Calculated properties

Within PBEsol, ThO2 (space group Fm-3m) is found to have a lowest optical phonon frequency at Γ (imaginary shown as negative) of 282.9 cm^-1, an average ε_∞ of 4.879, a long-wavelength refractive index n_∞ averaged over polarisation directions of 2.209 and a refractive index difference n_e − n_o of 0.000. In experiments on ThO2 (Fm-3m), the electronic permittivity is 4.3 (square of refractive index above lattice frequencies) and the refractive index is 2.2 (visible spectrum).
Within RPBE, In4SbAs3 (space group P-43m) (remark: doubtful) is found to have a lowest optical phonon frequency at Γ (imaginary shown as negative) of 47.42 cm^-1.
Within PBE, β-Sn3N4 (space group P63/m) is found to have a lowest optical phonon frequency at Γ (imaginary shown as negative) of 56.15 cm^-1.
BiSbSTe2 (space group R3m) ((0001) biaxial strain, ε = -1%) was studied in PBE+D3(BJ), where its lowest optical phonon frequency at Γ (imaginary shown as negative) equals 47.50 cm^-1.
ordered LiTa0.5Nb0.5O3 (space group Pmm2) was studied in MACE-MPA-0 (machine-learned potential), where its lowest optical phonon frequency at Γ (imaginary shown as negative) equals 73.57 cm^-1.
FeCo2Pd4 (space group R-3m) was studied in PET-OMat-S (machine-learned potential), where its lowest optical phonon frequency at Γ (imaginary shown as negative) equals 47.16 cm^-1.
cubic Ag2O (space group Pn-3m) (under uniaxial strain of -0.75% in the [110] direction) was studied in PET-MAD-S 1.6 (machine-learned potential), where its lowest optical phonon frequency at Γ (imaginary shown as negative) equals 40.59 cm^-1.
MgZnSeTe (space group Pmm2) (+1.5% biaxial strain in the (001) plane) was studied in PET-OMat-S (machine-learned potential), where its lowest optical phonon frequency at Γ (imaginary shown as negative) equals 58.45 cm^-1.
LaIn2N3 (space group P-3m1) was studied in PET-OMat-S (machine-learned potential), where its lowest optical phonon frequency at Γ (imaginary shown as negative) equals 57.22 cm^-1.
Within PBEsol, Li2YInO4 (space group I-4m2) is found to have a lowest optical phonon frequency at Γ (imaginary shown as negative) of 45.95 cm^-1 and an average ε_∞ of 4.191.
Mn3FeF8 (space group P2/m) was studied in SevenNet-l3i5 (machine-learned potential), where its lowest optical phonon frequency at Γ (imaginary shown as negative) equals 61.76 cm^-1.
Within SevenNet-0 (machine-learned potential), ordered CaBr1.5I0.5 (space group P-6m2) is found to have a lowest optical phonon frequency at Γ (imaginary shown as negative) of 31.88 cm^-1.
Ta5W3 (space group Im-3m) was studied in EAM (force field), where its lowest optical phonon frequency at Γ (imaginary shown as negative) equals 84.37 cm^-1.
Within PET-OMAD-S (machine-learned potential), rhombohedral Sb is found to have a lowest optical phonon frequency at Γ (imaginary shown as negative) of 92.23 cm^-1.
Within PET-MAD-S 1.6 (machine-learned potential), ordered Cs1.5Rb0.5LiInF6 (space group R3m) is found to have a lowest optical phonon frequency at Γ (imaginary shown as negative) of -63.93 cm^-1.
Within SevenNet-0 (machine-learned potential), MgSiO3 (space group C2/m) is found to have a lowest optical phonon frequency at Γ (imaginary shown as negative) of 135.7 cm^-1.
Within r2SCAN, a 2D slab of BiSBr (in-plane ε_xx = ε_yy = +1.5%) is found to have a lowest optical phonon frequency at Γ (imaginary shown as negative) of -74.54 cm^-1.
HfZrGe2O8 (space group I-4m2) (-4.5% biaxial strain in the (001) plane, other dimensions held) was studied in PBEsol, where its lowest optical phonon frequency at Γ (imaginary shown as negative) equals -129.3 cm^-1, its average ε_∞ equals 4.353, its long-wavelength refractive index n_∞ averaged over polarisation directions equals 2.086 and its refractive index difference n_e − n_o equals 0.090.
Within PET-OMat-S (machine-learned potential), Mg4SnSe4Te (space group R3m) is found to have a lowest optical phonon frequency at Γ (imaginary shown as negative) of 47.52 cm^-1.
Ta5MoC6 (space group C2/m) was studied in PET-OMat-S (machine-learned potential), where its lowest optical phonon frequency at Γ (imaginary shown as negative) equals -97.20 cm^-1.
Within PET-OMAD-S (machine-learned potential), Hg2ZnS2Se (space group P3m1) is found to have a lowest optical phonon frequency at Γ (imaginary shown as negative) of 21.91 cm^-1.
Within PBE, a sheet of YCl3 is found to have a lowest optical phonon frequency at Γ (imaginary shown as negative) of 49.06 cm^-1.
anti-CdCl2-type Cs2O ((0001) biaxial strain, ε = -2.25%) was studied in PBEsol, where its lowest optical phonon frequency at Γ (imaginary shown as negative) equals 50.76 cm^-1.
Within PET-OMat-S (machine-learned potential), Fe3AlSi (space group Pm-3m) is found to have a lowest optical phonon frequency at Γ (imaginary shown as negative) of -72.67 cm^-1.
In2GaAlO6 (space group P-6m2) (+2% biaxial strain in the (0001) plane, other dimensions held) was studied in MACE-MPA-0 (machine-learned potential), where its lowest optical phonon frequency at Γ (imaginary shown as negative) equals 84.88 cm^-1.
A 2D slab of GeSe was studied in PBEsol, where its lowest optical phonon frequency at Γ (imaginary shown as negative) equals 70.92 cm^-1.
ordered Ge0.125Si0.875 (space group P-43m) was studied in SCAN, where its lowest optical phonon frequency at Γ (imaginary shown as negative) equals 124.9 cm^-1.
Within PET-OMat-S (machine-learned potential), WMoRu5Ir (space group Amm2) is found to have a lowest optical phonon frequency at Γ (imaginary shown as negative) of 98.90 cm^-1.
Within PET-MAD-S 1.6 (machine-learned potential), ZrSi5N8 (space group I-4) is found to have a lowest optical phonon frequency at Γ (imaginary shown as negative) of 92.28 cm^-1.
Within PET-OMAD-S (machine-learned potential), a sheet of BiSbTe3 (+3% biaxial strain in its plane) is found to have a lowest optical phonon frequency at Γ (imaginary shown as negative) of 40.81 cm^-1.
K5CsS6 (space group Amm2) was studied in PBE, where its lowest optical phonon frequency at Γ (imaginary shown as negative) equals 55.81 cm^-1.
Within r2SCAN, cubic BaTiO3 (space group Pm-3m) is found to have a lowest optical phonon frequency at Γ (imaginary shown as negative) of -225.8 cm^-1, an average ε_∞ of 6.043, a long-wavelength refractive index n_∞ averaged over polarisation directions of 2.458 and a refractive index difference n_e − n_o of 0.000. Measurements on it find a refractive index of 2.4 (cubic perovskite, single crystal, paraelectric phase). Measurements on BaTiO3 (P4mm) find an electronic permittivity of 5.76 (square of refractive index) and a size of the birefringence of 0.064 (single crystal, at 600 nm).